the gas-phase protolysis BH2Br + H2 → BH3 + HBr
functional: transition-state theory with Eckart tunneling on PW6B95-D3(BJ)//ωB97X-D3(BJ)
remark: the same calculation in ωB97M-V missed its lab check on rates
log10 of the rate constant in cm³ molecule⁻¹ s⁻¹ (100 °C, high-pressure limit): -24.2
log10 of the rate constant in cm³ molecule⁻¹ s⁻¹ (200 °C, high-pressure limit): -21.6
log10 of the rate constant in cm³ molecule⁻¹ s⁻¹ (300 °C, high-pressure limit): -19.8
log10 of the rate constant in cm³ molecule⁻¹ s⁻¹ (400 °C, high-pressure limit): -18.6

gas-phase silyl group transfer between SiH₂I₂ and SiH₂Cl₂ producing SiH₂ISiHCl₂ and HI
functional: transition-state theory with Eckart tunneling on ωB97M-V//ωB97X-D3(BJ)
remark: not checked against measurements
log10 of the rate constant in cm³ molecule⁻¹ s⁻¹ (100 °C, high-pressure limit): -45.4
log10 of the rate constant in cm³ molecule⁻¹ s⁻¹ (200 °C, high-pressure limit): -38.9
log10 of the rate constant in cm³ molecule⁻¹ s⁻¹ (300 °C, high-pressure limit): -34.6
log10 of the rate constant in cm³ molecule⁻¹ s⁻¹ (400 °C, high-pressure limit): -31.5